Calculated properties

| Formula | System | Functional | Remark | Core-electron binding energy shift ΔCEBE of O 1s from the O mean in the defect-free film [eV] |
|---|---|---|---|---|
| a-InGaZnO4 at a low density of 5.24 g/cm³ | O atom (neighbours Zn at 1.96 Å (which has 4 O), Zn at 1.98 Å (4 O), In at 2.19 Å (6 O), In at 2.22 Å (4 O); 2.51 Å from the defect) at an O vacancy (charge 0; the missing O was bonded to 2 In and 1 Zn; nearest metals In at 1.6 Å, In at 1.7 Å, Zn at 2.2 Å, Ga at 3.2 Å and Zn at 3.3 Å) | LAK ΔSCF on r2SCAN geometries | not checked against measurements; a learned potential made the glass | -0.25 |